{"formula": "(0001)-oriented α-quartz (SiO2) with 9.7 × 10¹⁴ geminal surface hydroxyls per cm²", "case": "etch step (*O)2SiCl2 + HF(g) → (*O)SiCl2F + *OH (HF breaking the Si-O back bond), simulation cell of 1.44 nm²", "xc": "r2SCAN+rVV10", "remark": "this method missed its lab check on barriers", "activation barrier (from the adsorbed state) [eV]": 1.52, "transition-state energy (relative to the separated reactants) [eV]": 1.02, "reverse barrier [eV]": 1.03}
{"formula": "bare Ru(0001)", "case": "reaction Ru(EtCp)(dmpd) → C14H19Ru* + H* (by C-H scission; Ru(EtCp)(dmpd) = (2,4-dimethylpentadienyl)(ethylcyclopentadienyl)ruthenium), 1.01 nm² cell", "xc": "RPBE//r2SCAN+rVV10", "remark": "r2SCAN+rVV10 missed its lab check on barriers; a lower path may exist; crowded by its periodic images; the adsorbed molecule has a nearly broken bond", "activation barrier (from the adsorbed state) [eV]": 0.75}
{"formula": "H-passivated Si(001)-2×1", "case": "reaction Ga(CH3)3(g) + H* → Ga(CH3)2* + CH4(g) (exchange with a surface group; the two bonds swap partners) at a surface Si atom, in-plane supercell area of 2.36 nm²", "xc": "r2SCAN+rVV10", "remark": "not checked against measurements", "activation barrier (from the adsorbed state) [eV]": 1.03, "transition-state energy (relative to the separated reactants) [eV]": 0.58, "reverse barrier (from the adsorbed products) [eV]": 1.69, "overall barrier (largest rise from any state to a later one, desorption included) [eV]": 1.03}
{"formula": "clean Ge(001)-2×1, with its top layer of Si", "case": "reaction SiH4(g) → SiH3* + H* (dissociative adsorption) at the two atoms of one dimer (bare Si and bare Si), 2.56 nm² cell", "xc": "r2SCAN+rVV10", "remark": "this method missed its lab check on barriers", "activation barrier (from the adsorbed state) [eV]": 0.19, "transition-state energy (relative to the separated reactants) [eV]": -0.19, "reverse barrier [eV]": 2.04, "overall barrier (largest rise from any state to a later one) [eV]": 0.19}